crystal & case & method & remark & result \\
\hline
free-standing (001) slab of polar orthorhombic (Pca21) Hf$_{0.5}$Zr$_{0.5}$O$_2$ with 8 cation layers & [001] polar axis, layer-by-layer Hf/Zr ordering, in-plane lattice vectors relaxed, as-cut reference areas, adsorbate-free, faces assigned by as-cut polarity & r²SCAN+rVV10 & not checked against measurements; the film left that phase as it relaxed, and what it became depends on the search & mean cation–anion bond length in cation layer 1 (numbered from the positively polarized face) 2.070 Å; mean cation–anion bond length in cation layer 2 (numbered from the positively polarized face) 2.112 Å; mean cation–anion bond length in cation layer 3 (numbered from the positively polarized face) 2.123 Å; mean cation–anion bond length in cation layer 4 (numbered from the positively polarized face) 2.124 Å; mean cation–anion bond length in cation layer 5 (numbered from the positively polarized face) 2.124 Å; mean cation–anion bond length in cation layer 6 (numbered from the positively polarized face) 2.123 Å \\
free-standing (100) slab of polar orthorhombic (Pca21) HfO$_2$ with 6 cation layers & bulk P along [001], NH-substituted surfaces (2 O replaced per 25 Å² on each) & r²SCAN+rVV10 & not checked against measurements & mean cation–anion bond length in cation layer 1 (numbered from the surface, average of the two faces) 2.068 Å; mean cation–anion bond length in cation layer 2 (numbered from the surface, average of the two faces) 2.131 Å; mean cation–anion bond length in cation layer 3 (numbered from the surface, average of the two faces) 2.127 Å \\